Simulation summary

Fe5Co4Al [P4/mmm, tetragonal] by r2SCAN meta-GGA => volume 11.6 Å³ per atom